DFT results

Formula; Space group; System; Theory; N(E) within ~0.2 eV of EF [states/eV per atom]; Mean magnitude of the group velocity on the Fermi surface [10⁵ m/s]
tetragonal PtZn; P4/mmm, tetragonal; on the lattice of NiZn; DFT-LDA; 0.166; 13.74